DFT results

SCAN gives 6H-silicon carbide (initially P63mc, polymorph 2) (remark: doubtful: it includes the strain energy of another functional's geometry) an energy relative to the R3m structure of -1.77 meV/atom.